## low-density amorphous InGaZnO4 (5.24 g/cm³), Zn atom (bonded to 4 O; 2.44 Å from the defect) at interstitial H (charge -1; as H on metal; nearest metals Ga at 1.6 Å, Zn at 2.4 Å, Zn at 2.4 Å, Zn at 2.8 Å and In at 3.0 Å)
r²SCAN results
remark: not checked against measurements; a learned potential made the glass; usually not the lowest form at this charge; without the cell's charged background, about 0.2 eV higher per unit of positive charge; with the core hole its sign may differ
ΔEB(Zn 1s, initial state) with respect to the pristine-film Zn average: -0.21 eV
Zn 1s binding energy shift in the initial-state approximation, relative to the same atom without the defect: -0.07 eV